In2AlN2As [P3m1]
functional: BEEF-vdW
E_f: -0.1 eV/atom

MgYAu2 [P4/mmm]
functional: PET-OMAD-S (machine-learned potential)
E_f: -0.7 eV/atom

CaBiF6 [P-3]
functional: WC
remark: doubtful: it includes the strain energy of another functional's geometry
E_f: -2.6 eV/atom

CaHfN2 [Imma], P-1 order
functional: DFT-LDA
remark: doubtful: it includes the strain energy of another functional's geometry
E_f: -2.1 eV/atom

LaZrPt2Ge2 [P-3m1]
functional: MACE-MPA-0 (machine-learned potential)
E_f: -1.0 eV/atom

Zr4S2Se5Te [P3m1]
functional: DFT (r2SCAN)
remark: doubtful: it includes the strain energy of another functional's geometry
E_f: -1.6 eV/atom

KBaSb [P-62m]
functional: AM05
E_f: -0.8 eV/atom

C5H9NSe3S [P1]
functional: r²SCAN+D3(BJ)
E_f: 0.0 eV/atom

Bi3SbTe3 [P21/m]
functional: DFT (r2SCAN)
E_f: -0.1 eV/atom

La3Al15Ge5O37 [Cc]
functional: hybrid DFT (HSE06)
E_f: -2.7 eV/atom

Co3Ni7 [C2/m]
functional: WC
remark: doubtful: it includes the strain energy of another functional's geometry
E_f: 0.0 eV/atom

SrPbIn2Al2Te8 [P422]
functional: DFT (r2SCAN)
E_f: -0.7 eV/atom

NaLiCa2Cl6 [R3]
functional: PET-OMat-S (machine-learned potential)
E_f: -2.3 eV/atom

Pt2NiCo3 [C2/m]
functional: DFT (r2SCAN)
E_f: -0.1 eV/atom

PtC2O4 [P21/c]
functional: DFT (r2SCAN)
remark: doubtful: it includes the strain energy of another functional's geometry
E_f: -0.9 eV/atom

Ti2AuNiCu2In2 [P-4m2]
functional: BLYP
remark: doubtful: it includes the strain energy of another functional's geometry
E_f: -0.1 eV/atom

Sc4Rh3Cu [P4/mmm]
functional: DFT-LDA
E_f: -0.8 eV/atom

CdSn2O2Br2 [C2/m]
functional: DFT-LDA
E_f: -1.5 eV/atom

Hf5NbC3 [P31m]
functional: optB86b-vdW
E_f: -0.7 eV/atom

Pb3Zn2Se2Te3 [Imm2]
functional: DFT (r2SCAN)
E_f: -0.4 eV/atom

TaNb5N6 [R3]
functional: DFT (r2SCAN)
E_f: -0.9 eV/atom

HfCuSi [Pnma]
functional: SevenNet-0 (machine-learned potential)
E_f: -0.6 eV/atom

TaW6Cu [P4/mmm]
functional: SevenNet-0 (machine-learned potential)
E_f: 0.1 eV/atom

Re5In [Cmmm]
functional: DFT (r2SCAN)
E_f: 0.4 eV/atom